{"compound": "IrY₂Si₂", "space_group": "P4/mbm", "system": "(100) face, 12.9 Å film", "method": "HISS+SOC", "density of states within about 0.2 eV of the Fermi level [states/eV per atom]": 0.420}
{"compound": "Ni₂Ti₃", "space_group": "P4/mmm", "system": "(110) face, 8.4 Å film", "method": "mBEEF", "density of states within about 0.2 eV of the Fermi level [states/eV per atom]": 0.869}
{"compound": "ZrPd2Cu", "space_group": "Pmmn", "system": "(100) surface, 9.1 Å film", "method": "r2SCAN+SOC", "density of states within about 0.2 eV of the Fermi level [states/eV per atom]": 0.513}
{"compound": "ordered TaW₀.₅Mo₀.₅", "space_group": "P4/mmm", "system": "(110) face, 9.1 Å film", "method": "HSE06", "density of states within about 0.2 eV of the Fermi level [states/eV per atom]": 0.582}
{"compound": "Ni₂FeMn", "space_group": "R3m", "method": "r2SCAN", "density of states within about 0.2 eV of the Fermi level [states/eV per atom]": 0.680, "mean Fermi velocity [10⁵ m/s]": 3.595, "spin polarisation near the Fermi level [%]": -53.24, "largest spin moment on one atom [μB]": 3.499}
{"compound": "Al₃IrTa₂", "space_group": "P6₃/mmc", "system": "(101̄0) face, 13.3 Å film", "method": "HSE06", "density of states within about 0.2 eV of the Fermi level [states/eV per atom]": 0.368}
{"compound": "HfTiMoPd", "space_group": "P4mm", "system": "(110) surface, 6.8 Å film", "method": "mBEEF", "density of states within about 0.2 eV of the Fermi level [states/eV per atom]": 0.941}
{"compound": "Zn₄Cu₄Ca", "space_group": "I4/m", "system": "(101) face, 11.4 Å film", "method": "PBEsol", "density of states within about 0.2 eV of the Fermi level [states/eV per atom]": 0.429}
{"compound": "CaPtPdGa2", "space_group": "P4/nmm", "method": "PBEsol", "density of states within about 0.2 eV of the Fermi level [states/eV per atom]": 0.428, "shear modulus (Hill average) [GPa]": 31.61, "Young's modulus (Hill average) [GPa]": 86.48, "elastic constant C11 [GPa]": 123.2, "elastic constant C12 [GPa]": 94.28, "elastic constant C13 [GPa]": 99.34}
{"compound": "Ga₆NiCo₅", "system": "(010) surface slab, about 12 Å thick ({110} on the underlying cubic axes), with Ru for the outermost Co", "method": "HSE06", "density of states within about 0.2 eV of the Fermi level [states/eV per atom]": 0.274}
{"compound": "PtY₅Se₄", "space_group": "I4/mmm", "method": "HSE06", "remark": "doubtful", "density of states within about 0.2 eV of the Fermi level [states/eV per atom]": 0.374}
{"compound": "LaAuAs", "space_group": "P63/mmc", "system": "(11-20) surface, 6.6 Å film", "method": "N12", "density of states within about 0.2 eV of the Fermi level [states/eV per atom]": 0.676}